LDA predicts that a sheet of SnSe2 (two layers, turned 180°, Se over Se) has a binding energy of the two layers of 0.075 J/m².